We ran DFT (r2SCAN) on Zr_Ca in intermetallic CaRhAl₅ in P4/mmm (1-in-4 replacement) and found that its lattice constant a is 4.260 Å, its lattice constant c is 6.841 Å, its mean distance from the doped site to its 12 nearest neighbours is 2.953 Å and its change in volume per atom is -2.058 %.
When Si substituting for Ga in Ca2Mg3Ga in R-3m (12.5% Si) is calculated with DFT (r2SCAN), the lattice constant a is 6.000 Å, the lattice constant c is 14.78 Å, the mean distance from the doped site to its 6 nearest neighbours is 2.992 Å and the change in volume per atom is -0.428 %.
We ran DFT (r2SCAN) on calcium aluminum bismuth oxide (Ca₂AlBiO₆) in P2₁/c and found that its lattice constant a is 5.437 Å, its lattice constant b is 5.564 Å and its lattice constant c is 9.444 Å.
When Ga_Zn in intermetallic La₁₃Zn₂ in P1̄ (1-in-4 replacement) is calculated with DFT (r2SCAN), the lattice constant a is 6.657 Å, the lattice constant b is 8.830 Å, the lattice constant c is 9.668 Å, the mean distance from the doped site to its 8 nearest neighbours is 3.272 Å and the change in volume per atom is 0.050 %.
When Ca_Sr (16-fold site) in intermetallic Sr₃Ag₉Zn₂ in Immm (with 16.7% calcium) is calculated with DFT (r2SCAN), the lattice constant a is 4.672 Å, the lattice constant b is 10.02 Å, the lattice constant c is 13.23 Å, the mean distance from the doped site to its 16 nearest neighbours is 3.466 Å and the change in volume per atom is -0.838 %.
When Ti_Si in γ-nickel(II) orthosilicate (1-in-4 replacement) is calculated with hybrid DFT (HSE06), the lattice constant a is 8.121 Å, the mean distance from the doped site to its 4 nearest neighbours is 1.819 Å and the change in volume per atom is 2.791 %.
When titanium zinc arsenide (Ti₆ZnAs₂) in P31m is calculated with DFT (r2SCAN), the lattice constant a is 6.884 Å and the lattice constant c is 3.518 Å.
We ran DFT (r2SCAN) on In substituting for Cd (site 2 of 3) in Cd3Zn3Se5Te in Cm (1 in 9) and found that its lattice constant a is 14.15 Å, its lattice constant b is 4.234 Å, its lattice constant c is 11.97 Å, its mean distance from the doped site to its 4 nearest neighbours is 2.730 Å and its change in volume per atom is 1.120 %.
We ran DFT (r2SCAN) on Cd_Ag in φ-AgIn₂ in I4/mcm (1-in-8 replacement) (remark: doubtful: the k-mesh, or the interpolation on it, may be too coarse) and found that its lattice constant a is 6.973 Å and its lattice constant c is 5.607 Å.
We ran DFT (r2SCAN) on scandium indium oxide (Sc₄In₂O) in I4/mmm and found that its lattice constant a is 4.329 Å, its lattice constant c is 15.29 Å, its density is 4.933 g/cm³, its mean distance to the nearest neighbour is 2.495 Å and its shortest distance between two atoms is 2.164 Å.
We ran rVV10 on Ge1 Pd1 Se4 in P1̄ and found that its lattice constant a is 3.730 Å, its lattice constant b is 6.102 Å and its lattice constant c is 6.444 Å.
When Al_Zn in zinc nickel selenide (ZnNi₂Se₄) in I4₁/amd (1-in-4 replacement) is calculated with DFT (r2SCAN), the lattice constant a is 7.223 Å, the lattice constant c is 10.24 Å, the mean distance from the doped site to its 4 nearest neighbours is 2.412 Å and the change in volume per atom is 0.353 %.
When Zr2Ti2GeSi in P4mm is calculated with DFT (r2SCAN), the lattice constant a is 3.812 Å and the lattice constant c is 7.379 Å.
When Bi_Hf in scandium hafnium nitride (ScHf₂N₃) in P3̄m1 (1-in-8 replacement) is calculated with DFT (r2SCAN), the lattice constant a is 3.234 Å, the lattice constant c is 7.896 Å, the mean distance from the doped site to its 6 nearest neighbours is 2.398 Å and the change in volume per atom is 3.627 %.
We ran DFT (r2SCAN) on scandium indium gallium nitride (ScIn₄GaN₆) in Cm and found that its lattice constant a is 12.70 Å, its lattice constant b is 3.472 Å and its lattice constant c is 8.235 Å.
We ran DFT (r2SCAN) on substitutional vanadium on the Ti site in intermetallic Ti₂Ru in I4/mmm (1-in-18 replacement) and found that its lattice constant a is 3.068 Å, its lattice constant c is 9.587 Å, its mean distance from the doped site to its 14 nearest neighbours is 2.861 Å and its change in volume per atom is -0.846 %.
When Hf_Zr (site 1 of 2) in zirconium nickel silicide (ZrNiSi) in Imm2 (1-in-8 replacement) is calculated with DFT (r2SCAN), the lattice constant a is 3.932 Å, the lattice constant b is 6.636 Å, the lattice constant c is 6.867 Å, the mean distance from the doped site to its 12 nearest neighbours is 2.845 Å and the change in volume per atom is -0.394 %.
We ran DFT-PBEsol on Pt2Cu4Al in Cm and found that its lattice constant a is 4.691 Å, its lattice constant b is 2.701 Å, its lattice constant c is 14.52 Å, its density is 12.19 g/cm³, its mean distance to the nearest neighbour is 2.530 Å and its mean distance from Pt to its 12 nearest neighbours is 2.726 Å.
We ran DFT (r2SCAN) on Ru_Ir in barium iridium oxide (BaIrO₅) in P1̄ (1-in-4 replacement) and found that its lattice constant a is 4.845 Å, its lattice constant b is 5.979 Å, its lattice constant c is 6.877 Å, its mean distance from the doped site to its 6 nearest neighbours is 1.879 Å and its change in volume per atom is 0.163 %.
When Si_Sn (5-fold site) in intermetallic Ba₂Pd₄AuSn₃ in P4̄m2 (with 16.7% silicon) is calculated with DFT (r2SCAN), the lattice constant a is 4.722 Å, the lattice constant c is 10.53 Å, the mean distance from the doped site to its 5 nearest neighbours is 2.395 Å and the change in volume per atom is -2.681 %.
We ran DFT (r2SCAN) on Se_O in B2 Ba2 Mg1 O6 in R3̄m (1-in-24 replacement) and found that its lattice constant a is 5.534 Å, its lattice constant c is 17.08 Å, its mean distance from the doped site to its nearest neighbour is 1.971 Å and its change in volume per atom is 6.966 %.
When Bi1 Ca5 Si2 in Fmmm is calculated with DFT (r2SCAN), the lattice constant a is 11.03 Å, the lattice constant b is 11.03 Å and the lattice constant c is 14.96 Å.
We ran DFT (r2SCAN) on W_Sb (site 1 of 2) in Bi2 Sb3 Te1 Y6 in P1̄ (1-in-9 replacement) and found that its lattice constant a is 4.403 Å, its lattice constant b is 8.842 Å, its lattice constant c is 9.861 Å, its mean distance from the doped site to its 6 nearest neighbours is 2.826 Å and its change in volume per atom is -0.186 %.
When Cu10Hg4AlGa in Cmmm is calculated with DFT (r2SCAN) (remark: doubtful: the k-mesh, or the interpolation on it, may be too coarse), the lattice constant a is 6.077 Å and the lattice constant c is 5.923 Å.